Computed values

Formula & Theory & Remark & Thermodynamic threshold energy at 0 K [eV] \\
\hline
gas-phase dissociative ionization e⁻ + TeMe(OtBu) → Te(OtBu) + CH3⁺ + 2 e⁻ & r2SCAN-D4//ωB97X-D3(BJ) & not checked against measurements & 12.18 \\